DFT results

formula	space group	case	functional	WF [eV]
tetragonal FeCoGa(0 0 1)	I4mm, tetragonal	Fe termination above Co	r2SCAN meta-GGA	3.7
orthorhombic VMoAs2(0 1 1)	Pmc2_1, orthorhombic	As termination above As and VMo	r2SCAN meta-GGA	4.8
YNi4As2	P42/mnm	(211) surface, ending in Ni over NiAs	r2SCAN meta-GGA	4.2
inverse Heusler Fe2CoGe(1 1 1)	-	half a plane of Fe termination above Fe and Co	r2SCAN meta-GGA	4.0
cubic TiNbFe4(1 1 0)	F-43m, cubic	half a plane of Fe termination above TiNbFe2	r2SCAN meta-GGA	4.1
monoclinic Cu2CdSnTeSe3(1 1 0)	Cm, monoclinic	half a plane of Te termination above Cu	r2SCAN+rVV10	5.4
orthorhombic Li2BaSi(0 0 1)	Pmmn, orthorhombic	Ba termination above Si	r2SCAN meta-GGA	1.9
cubic Y3GaN(1 1 1)	Pm-3m, cubic	N termination above Y3Ga	r2SCAN meta-GGA	4.3
cubic HfNiIrAl(1 0 0)	F-43m, cubic	NiIr termination above HfAl	r2SCAN meta-GGA	4.5
cubic La6Mg23Sb(1 1 0)	Fm-3m, cubic	La2Mg11Sb termination above 2 Mg	r2SCAN meta-GGA	3.6
tetragonal WBe12(1 1 0)	I4/mmm, tetragonal	2 Be termination above 2 Be and 2 Be	r2SCAN meta-GGA	5.3
rhombohedral LiFe6Ge4(01-12)	R-3m, rhombohedral	Li termination above Fe	r2SCAN meta-GGA	3.8